DFT results

Crystal & Symmetry & System & Theory & Remark & Result \\
\hline
gaseous NiI(NH2) & - & name: amidoiodonickel & ωB97M-V//ωB97X-D3(BJ) & - & ground-state spin multiplicity 3 \\
pristine W(110) & - & reaction Ru(tmm)(CO)3 → C7H5O3Ru* + H* (by C-H scission; Ru(tmm)(CO)3 = tricarbonyl(trimethylenemethane)ruthenium) at a full inhibitor layer of acetic acid (bound by AcOH → C2H3O2* + ½ H2; 7.4 per nm²), less one molecule per cell,, 1.48 nm² cell & rev-vdW-DF2//r2SCAN+rVV10 & not checked against measurements & reaction energy (from the separated reactants to the adsorbed products) 2.81 eV \\
hydrogenated amorphous silicon carbide (SiC:H) with 42% H (modelled as Si40C44H60) & - & one CO2 molecule, at one cell's bottleneck, centred 1.48 Å from the nearest atom of the undisturbed glass, closest contact C to H 2.00 Å & transition-state theory on r2SCAN+rVV10 & not checked against measurements; the glass is a bond-switching model; for the intact gas, which may also react with the glass; uncertain by an order of magnitude or more; a real film may be far more permeable & log10 of the permeability in mol/(m s Pa) (that cell's, dilute gas, 25 °C) -30.7; log10 of the permeability in mol/(m s Pa) (that cell's, dilute gas, 200 °C) -25.2; log10 of the permeability in mol/(m s Pa) (that cell's, dilute gas, 400 °C) -22.4 \\
C14 SrMg2 & - & r2SCAN structure & r2SCAN + SOC & - & ballistic conductance per area (across the (0001) plane) 0.326 ×10¹⁵ S/m²; ballistic conductance per area (across the (10-10) plane) 0.360 ×10¹⁵ S/m²; ballistic conductance per area (across the (11-20) plane) 0.376 ×10¹⁵ S/m²; ballistic conductance per area (across the (10-11) plane) 0.372 ×10¹⁵ S/m² \\
the aqueous equilibrium [VO2F(OH)]⁻ + HF ⇌ [VO2F2]⁻ + H2O & - & - & PBE0-D3(BJ)/SMD//B3LYP-D4 with no outer waters & not checked against measurements, and ωB97M-V/SMD's mean absolute error on binding constants is 8.1 log units & log10 of the equilibrium constant at 25 °C 6.3 \\
amorphous In-Ga-Zn oxide (In:Ga:Zn = 5:1:6) & - & O atom (bonded to 3 In and 1 Zn; 2.66 Å from the defect) at an O vacancy (charge +2; the missing O was bonded to 1 In and 3 Zn; nearest metals Zn at 2.0 Å, In at 2.3 Å, Zn at 2.4 Å, Zn at 2.5 Å and In at 3.6 Å) & r2SCAN & such values missed their lab check; a learned potential made the glass & quadrupole coupling C_Q of ¹⁷O 1.70 MHz; field-gradient asymmetry η 0.38 \\
the reaction CH3CHCH* → CH3CCH* + H* on Al/Rh-terminated RhAl(110) & - & - & optB88-vdW//rev-vdW-DF2 & the same calculation in rev-vdW-DF2 missed its lab check & activation barrier from the adsorbed reactant 0.70 eV \\
gas-phase dissociative ionization e⁻ + CoMe(CO)3 → CoMe(CO)2⁺ + CO + 2 e⁻ & - & - & ωB97M-V//ωB97X-D3(BJ) & not checked against measurements; far from the other functionals; the double hybrid and the other functionals disagree; a ground state's spin is unsure & thermochemical threshold energy at 0 K 8.30 eV \\
bare tetragonal W2N(001), of the β-Mo2N type & - & reaction RuO4 → RuO3* + O*, 1.46 nm² cell & r2SCAN+rVV10 & other bonds change too; the saddle may be that of another motion; the slab has a lower form & Bader charge of the reacting W atom at the transition state 1.57 e; Bader charge of the reacting Ru atom at the transition state 0.79 e; Bader charge of the reacting O atom at the transition state -1.03 e \\
gaseous c-C4H2F6 & - & name: 1,1,2,2,3,3-hexafluorocyclobutane & binary-encounter-Bethe (BEB) theory on Hartree-Fock orbitals with an ωB97M-V threshold & not checked against measurements; its ionization threshold is unsure & total electron-impact ionization cross section at 100 eV 11.4 Å²; total electron-impact ionization cross section at 200 eV 10.7 Å²; total electron-impact ionization cross section at 500 eV 7.11 Å²; total electron-impact ionization cross section at 1000 eV 4.54 Å² \\
Ti(N(CH3)2)2(HCl)(NH)Cl adsorbed on N/Ti-terminated TiN(100) & - & - & r2SCAN+rVV10//rev-vdW-DF2 & the same calculation in rev-vdW-DF2 missed its lab check & formation energy (against Ti(s), CH4(g), NH3(g), HCl(g) and H2(g)) -2.94 eV \\
dititanium nitride & P42/mnm, No. 136 & F trapped at a vacancy of N, F next to 6 Ti, including the vacancy's formation, F taken from HF with release of H2, removed N referred to the pure element & PBEsol on rescaled r2SCAN geometries & not checked against measurements & solution energy (without zero-point energy) 4.05 eV; solution energy (with zero-point energy from r2SCAN) 4.00 eV \\
scandium-doped wurtzite GaN (33.3% of cation sites) & - & (0001) film at +3% biaxial strain, one quasi-random Ga32Sc16N48 cell & PBEsol & not checked against measurements & longitudinal sound speed along c at open circuit 6.55 km/s \\
short-circuited LaNiO3(001)/Hf0.5Zr0.5O2(001)/LaNiO3(001) capacitor with a polar Pca2_1 film and LaO-terminated electrodes & - & 8 cation planes thick, ordered alloy, cubic perovskite LaNiO3 strained to fit the film, abrupt single-domain model, polarization counted from cubic fluorite & r2SCAN+rVV10 & not checked against measurements; the electrode is strained by up to 6.2%; an electrode reconstructed & out-of-plane polarization in the film's middle as a share of the bulk's 96 % \\
native oxide of tungsten, modeled as amorphous WO3 with 4.1 OH per nm² & - & inhibitor layer of bis(dimethylamino)dimethylsilane (bound by SiMe2(NMe2)2 + 2 H* → SiC4H13N* + C2H7N), 1.46 nm² cell, 0.7 molecules per nm² & r2SCAN+rVV10 & one patch of a glass that a learned potential made; the first product reacted further & highest occupied level of the slab (relative to vacuum) -6.81 eV; lowest unoccupied level of the slab (relative to vacuum) -4.10 eV \\
*CH3OH + *O → *CH3O + *OH on Ru(10-11) & - & - & rev-vdW-DF2 & this method missed its lab check & activation barrier from the separately adsorbed reactants 0.27 eV \\
silicon nitride wet-etch step in which aqueous H3O⁺ breaks the Si-N bond of the model cluster Si(NH2)2F-NHSiH3 by acid hydrolysis & - & no further explicit waters, etchant at 1 mol/L, associative path & DLPNO-CCSD(T)/CBS//B3LYP-D4 plus ωB97M-V/SMD solvation & this method missed its lab check; with so few waters the separated reactants lie too high, so the etchant seems too reactive & Gibbs energy of the product complex relative to the separated reactants (25 °C) -84.5 kJ/mol \\
gas-phase silylation Mo(CH2CHCH2)Cp(CO)2 + SiH4 → Mo(SiH3)Cp(CO)2 + CH3CHCH2 & - & - & transition-state theory with Eckart tunneling on PW6B95-D3(BJ)//ωB97X-D3(BJ) & not checked against measurements; part of the path wasn't followed, so the barrier may be higher & log10 of the rate constant in cm³ molecule⁻¹ s⁻¹ (100 °C, high-pressure limit) -29.3; log10 of the rate constant in cm³ molecule⁻¹ s⁻¹ (200 °C, high-pressure limit) -25.8; log10 of the rate constant in cm³ molecule⁻¹ s⁻¹ (300 °C, high-pressure limit) -23.5; log10 of the rate constant in cm³ molecule⁻¹ s⁻¹ (400 °C, high-pressure limit) -21.9 \\
MoSi2 (C11b), (3 3 10)[1-10] symmetric tilt grain boundary & - & - & r2SCAN & not checked against measurements & work of separation to the crystal's plain, relaxed faces 3.32 J/m²; work of cleaving the perfect crystal on the boundary's planes 5.48 J/m² \\
α-cristobalite SiO2(101) with 4.9 single silanols per nm² & - & etch step (*O)3Si(OH) + HF(g) → (*O)3SiF + H2O(g) (HF replacing OH, with a neighbouring group of the surface as the proton's relay), 1.63 nm² cell & transition-state theory on r2SCAN+rVV10 & this method missed its lab check on barriers & log10 of the rate of crossing the barrier in s⁻¹ (from the gas at 1 Torr, per free site, 250 °C) -9.0; log10 of the rate of crossing the barrier in s⁻¹ (from the gas at 1 Torr, per free site, 600 °C) -4.9; log10 of the rate constant of crossing the barrier in s⁻¹ (from the adsorbed state, 25 °C) -17.7; log10 of the rate constant of crossing the barrier in s⁻¹ (from the adsorbed state, 250 °C) -5.1; log10 of the rate constant of crossing the barrier in s⁻¹ (from the adsorbed state, 600 °C) 1.6 \\
gaseous SiMeF & - & name: fluoro(methyl)silicon & ωB97X-D3(BJ) & - & zero-point energy 1.030 eV; lowest harmonic wavenumber 88 cm-1; highest harmonic wavenumber 3143 cm-1 \\
HF attack on SiH2(OH)–OSiH3 (molecular model of hydridosilsesquioxane) in water with cleavage of the Si–O bond & - & 3 further explicit waters, etchant at 1 mol/L, associative path & ωB97M-V/SMD//B3LYP-D4 & this method missed its lab check & electronic energy of the product complex relative to the separated reactants -35.1 kJ/mol \\
amorphous AlF3 & - & ligand transfer F* + AlCl(CH3)2 → CH3* + AlFCl(CH3), which hands CH3 to a top Al atom (originally bonded to 5 F), 1.39 nm² cell & ωB97M-V//r2SCAN+rVV10 & r2SCAN+rVV10 missed its lab check on barriers; a higher saddle may lie on the way; one site of one small amorphous model; the barrier may be largely the molecule's release from another site & activation barrier (from the adsorbed state) 1.31 eV; transition-state energy (relative to the separated reactants) -0.76 eV; reverse barrier (from the adsorbed products) 1.09 eV; overall barrier (largest rise from any state to a later one, desorption included) 1.97 eV \\
bare non-crystalline InGaZnO4 & - & O atom (bonded to C, and to Zn of the surface; accepting an H bond from O) of intact adsorbed hexafluoroacetylacetone (enol), coverage 0.86 per nm² & PBEsol ΔSCF on r2SCAN+rVV10 geometries & not checked against measurements; one small patch, and a learned potential made the glass; at best metastable, as a reacted form is lower; a bond of the surface opens & core-level O 1s binding-energy shift (relative to O bonded to C in gaseous Hhfac) -0.93 eV \\